Computed values

r²SCAN predicts that the tetragonal polymorph of ZrO₂ (P42/nmc) with cerium replacing 6.25% of the host cations (Zr₃₀Ce₂O₆₄ SQS supercell, one configuration, matched to the polar phase's (111) plane at +3% biaxial strain, own lowest-energy orientation) (remark: not checked against measurements; the tetragonal cell is distorted, and is tetragonal only on average) has an average ion-clamped dielectric constant ε∞ of 5.14.

RPBE//rev-vdW-DF2 gives O loss from MoOCl* to give MoCl* and O* on the Si-terminated (101̄1) facet of hexagonal-phase MoSi₂ (remark: this method puts whole depositions too far uphill) an energy change of the surface reaction, each species adsorbed on its own of -0.44 eV.

HSE gives Cl on O's site in amorphous InGaZnO4 (cooled at 270 K/ps) (Fermi level at the conduction band minimum, against ½Cl2 and ½O2) (remark: a learned potential made the glass; not checked against measurements; some of its traps are shallow in r2SCAN, and may ionise in a larger cell) a std. dev. of formation energy over sites, q = -1 of 0.87 eV.

r2SCAN+rVV10 gives the reaction ZrCl4 → ZrCl3* + Cl* (dissociative adsorption) on bare TiN(100) (1.16 nm² cell) a difference in zero-point energy between the transition state and the adsorbed state of -0.02 eV, a difference in zero-point energy between the transition state and the separated reactants of 0.04 eV, a zero-point vibrational energy (ZPVE) correction to the adsorption energy of the reactant before it reacts of 0.05 eV and a ZPE(product) − ZPE(separated reactants) of 0.04 eV.

HSE06 on r2SCAN geometries gives a Ga atom (neighbours O at 1.81, 1.85 and 1.88 Å; nearest metal Ga at 2.99 Å; 1.68 Å from the defect) with the most spin in its sphere at an O vacancy (charge +1; the missing O was bonded to 1 In and 2 Ga; nearest metals Ga at 1.6 Å, Ga at 1.7 Å, In at 2.6 Å, Ga at 3.3 Å and In at 3.7 Å) in non-crystalline In-Ga oxide of metal composition In:Ga = 1:5 (remark: a learned potential made the glass; this form is never the stable one in HSE06) a s-orbital spin population in the atom's PAW sphere of 0.098 electrons, a l = 1 projected spin population in the atom's PAW augmentation sphere of 0.113 electrons and a d-projected spin population within the atomic PAW sphere of 0.008 electrons.

DD-r2SCAN predicts that a Se dopant on a N site (SeN) in beta-silicon nitride (P6₃/m, no. 176) (on N bonded to 3 Si at 1.73 Å on average, magnetization 1 μB per cell at charge 0 and 0 μB per cell at charge -1) (remark: one charge is never the lowest (negative U); such values missed their lab check) has a lattice relaxation energy in charge state 0, starting from the relaxed structure of charge state -1 of 1.32 eV, a Huang–Rhys factor S for relaxation in charge state 0 from the geometry of charge state -1 of 28, an energy of the effective phonon mode at charge 0, 1D configuration coordinate for the 0/-1 transition of 42 meV, a lattice relaxation energy in charge state -1, starting from the relaxed structure of charge state 0 of 1.43 eV, a Huang–Rhys factor S for relaxation in charge state -1 from the geometry of charge state 0 of 28 and an energy of the effective phonon mode at charge -1, 1D configuration coordinate for the 0/-1 transition of 47 meV.

r2SCAN+rVV10 predicts that the etch step (*O)Si(CH3)3 + H2O(g) → (*O)Si(CH3)2(OH) + CH4(g) (H2O replacing CH3) on α-cristobalite SiO₂(101) surface with 2.4 trimethylsiloxy groups/nm² and 2.4 OH/nm² (1.63 nm² supercell) (remark: this method missed its lab check on barriers) has a forward activation barrier starting from the adsorbed reactant of 2.33 eV, a transition-state energy relative to the separated reactants of 1.52 eV and an Ea,rev (from the adsorbed products) of 3.10 eV.

r²SCAN gives N on O's site next to interstitial H in hexagonal La2O3 (P-3m1) (charge 0, at a 6-fold site of O, C3v symmetry, atom: the defect's N, with 1 H, 6 La and 5 O as neighbours) an Einstein frequency along the stiffest axis (all other atoms fixed) of 934 1/cm, an Einstein wavenumber along the intermediate principal axis (all other atoms fixed) of 270 1/cm and an Einstein wavenumber along the softest principal axis (all other atoms fixed) of 268 1/cm.

HSE06 (relaxed in HSE06) gives V_O in a-In-Ga-O (In:Ga = 2:1) (realization no. 3 of the 180-atom cell, electron chemical potential at the CBM, atomic reference ½O₂) (remark: a learned potential made the glass; not checked against measurements) a formation energy of the most favorable site in the +2 charge state of 1.17 eV and a formation energy of the most favorable site in the 0 charge state of 1.85 eV.

rev-vdW-DF2//PBE0-D3(BJ) gives the gas-phase reaction Mo(PhMe)2 → Mo(cyclo[C(CH2)CHCHCHCHCH])(PhMe) + H (remark: not checked against measurements) an enthalpy change for the reaction at 298 K of 357.6 kJ/mol.

PBEsol on rescaled r2SCAN geometries gives a free-standing 0.99 nm diameter [100] nanowire of NbP (I41md) (16 atoms per repeat, as Nb8P8) (remark: not checked against measurements) an energy per atom relative to the bulk crystal at 0 K of 0.983 eV atom⁻¹ and an effective surface energy γ_eff at 0 K (excess energy per nominal area) of 2.46 J m-2.

RPBE on r2SCAN geometries predicts that silver in place of an tantalum atom in amorphous Ta₄N₅ (site-averaged) (remark: not checked against measurements; a learned potential made the glass; some hops differ from the host atom's; only 1 site gave a value; sites were chosen for an easy hop of the host's atom) has an excess activation energy of vacancy-mediated hopping over Ta's own (hop barrier difference less vacancy binding) of 0.39 eV.

r2SCAN+rVV10 on rescaled r2SCAN geometries gives the bound vacancy–hydrogen pair in cubic Nb (niobium metal) (Im3̄m, no. 229) (H coordinated by 5 Nb, vacancy formation energy included, H referenced to gas-phase H₂) (remark: not checked against measurements) an E_sol (no ZPE) of 2.10 eV and an energy of solution corrected for zero-point vibrations using r2SCAN frequencies of 2.11 eV.

r²SCAN predicts that LiNbO3 (R3c) (LiNbO3-type structure, in compression along [10-10], other stresses relaxed) (remark: past the peak, where the crystal may have given way; past the first instability in r2SCAN) has a transverse strain ε⊥ orthogonal to [1̄21̄0] and the load under an applied compressive strain of 22.5% of 8.4 %.

RPBE on r2SCAN+rVV10 geometries predicts that one Pd atom on suspended single-layer 1H-WSe₂ with one O substituting for Se on the upper side (remark: not checked against measurements) has an energy barrier for penetration through the sheet from above, measured from the landing site of 3.81 eV and an energy barrier for penetration through the sheet from below, measured from the landing site of 4.03 eV.

scalar-relativistic CCSD(T) predicts that the potassium–cadmium neutral-atom pair in isolation (most stable electronic state found, E = 0 for the dissociated atoms) (remark: not checked against measurements) has an interatomic potential energy U(r) at r = 0.7 Å of 560.2 eV, an interatomic potential energy U(r) at r = 0.8 Å of 335.8 eV, an interatomic potential energy U(r) at r = 0.9 Å of 211.0 eV, an interatomic potential energy U(r) at r = 1 Å of 138.5 eV, an interatomic potential energy U(r) at r = 1.1 Å of 93.73 eV and an interatomic potential energy U(r) at r = 1.2 Å of 64.58 eV.